## ThSi2-type barium digermanide
r2SCAN results
total magnetic moment per atom: 0.0 Bohr magnetons per atom

## Sn2GeRuS4 in No. 1
r2SCAN results
modulus of rigidity: 35 GPa
elastic modulus: 88 GPa

## ScPt6In in No. 225
r2SCAN results
V/N: 16 A^3/atom

## PbFe2O4 in No. 4
r2SCAN+U results
V/N: 15 A^3/atom

## LiCu2VSe4 in No. 111
DD-RSH-CAM with spin-orbit coupling results
computed band-gap energy: 2.4 eV

## hafnium pyrophosphate (HfP2O7) in No. 14
HSE06 results
computed smallest direct band-gap energy Eg,dir: 7.31 eV
bandgap calculated with spin–orbit coupling (SOC): 7.28 eV

## NbSi2AsP3 in No. 160, (0001) facet
r2SCAN+rVV10 results
surface energy per unit area: 0.2 J/m2

## WMoO4 in No. 113
r2SCAN+U results
r2SCAN+U BTE phonon MFP at 50% thermal conductivity accumulation at room temperature: 144.0 nm
four-phonon scattering fraction for heat-carrying modes at room temperature from the Boltzmann transport equation with r2SCAN+U: 2.5 %

## Sr8Be2GeSi5O16(BO3)4 in No. 3
r2SCAN results
calculated density: 3.96 g/cm3
decomposition energy (negative if stable): 33 meV per atom
E_coh per atom: 6.24 eV/atom

## CoRu3Sb9Te3 in No. 146, (10-11) facet, NSP calculation
r2SCAN results
remark: may be polar
surface energy per unit area: 0.9 J/m2

## Pt2AlSi3 in No. 115, (100) facet
r2SCAN results
electron work function: 4.7 eV

## Gd2MnIrB4 in No. 11
r2SCAN+rVV10 results
calculated density: 10.05 g/cm3
decomposition energy (negative if stable): 68 meV per atom
E_coh per atom: 6.22 eV/atom
density of states at the Fermi level: 0.33 per eV per atom